Calculated properties

With ωB97M-V/C-PCM//B3LYP-D4, we obtain for the aqueous cleavage of the Si-N bond of Si(NH2)3-NHSi(OH)3 (a cluster model of silicon nitride) by HF2⁻ (3 further explicit waters, etchant at 1 mol/L, associative path) (remark: this method missed its lab check) a ΔG_RC relative to isolated reactants (T = 25 °C) of 11.0 kJ/mol, a ΔG‡(TS1) vs. separated reactants (Si–F formation, 25 °C) of 34.9 kJ/mol, a ΔG(INT1, adduct) at 25 °C relative to separated reactants of -19.7 kJ/mol, a relative Gibbs energy of TS2 (2 H transfers, 25 °C, separated reactants = 0) of 31.2 kJ/mol, a second-intermediate free energy referenced to the free reactants (adduct, 25 °C) of 1.7 kJ/mol and a ΔG‡ for H transfer via TS3 measured from the separated reactants at 25 °C of 10.9 kJ/mol. Calculations on HF-induced Si–O scission in the SiH2(SiH3)-OH cluster model of silicon under aqueous conditions (3 additional explicit H₂O, etchant at 1 mol L⁻¹, associative reaction path) with ωB97M-V/C-PCM//B3LYP-D4 (remark: this method missed its lab check) yield a ΔG_RC relative to isolated reactants (T = 25 °C) of 22.2 kJ/mol, a ΔG(INT1, adduct) at 25 °C relative to separated reactants of 65.3 kJ/mol, a second-intermediate free energy referenced to the free reactants (adduct, 25 °C) of 8.6 kJ/mol and a Gibbs free energy of the product complex relative to the separated reactants at 25 °C of 7.2 kJ/mol. With ωB97M-V/C-PCM//B3LYP-D4, we obtain for the aqueous cleavage of the Si-O bond of Si(OH)3-OSiH3 (a cluster model of SiO2) by acid hydrolysis with H3O⁺ (2 further explicit waters, etchant at 1 mol/L, associative path) (remark: this method missed its lab check; probably too high, as the hydronium must stay beside the bond) a ΔG_RC relative to isolated reactants (T = 25 °C) of 27.4 kJ/mol, a ΔG at 25 °C from the separated reactants to the first transition state (Si–O bond formation with hydrogen transfer) of 72.2 kJ/mol, a ΔG of the adduct intermediate with respect to the separate reactants at 25 °C of 66.6 kJ/mol, a ΔG_TS2 (Si-O breaking + H transfer, T = 25 °C, relative to the free reactants) of 75.4 kJ/mol and a Gibbs free energy of the product complex relative to the separated reactants at 25 °C of 49.5 kJ/mol. With LC-ωPBE-D3(BJ)/SMD//B3LYP-D4, we obtain for splitting of Si(OH)3–CH3 (a cluster mimicking low-k organosilica) at the Si–C bond by F⁻ in water (3 additional explicit H₂O, etchant at 1 mol L⁻¹, associative reaction path) (remark: this method missed its lab check) a ΔG_RC relative to isolated reactants (T = 25 °C) of 10.2 kJ/mol, a ΔG‡(TS1) vs. separated reactants (Si–F formation, 25 °C) of 64.9 kJ/mol, a ΔG of the adduct intermediate with respect to the separate reactants at 25 °C of 59.0 kJ/mol, a G(TS2) − ΣG(isolated reactants) for Si–C bond breaking with H transfer at 25 °C of 173.5 kJ/mol and a Gibbs free energy of the product complex relative to the separated reactants at 25 °C of -51.0 kJ/mol.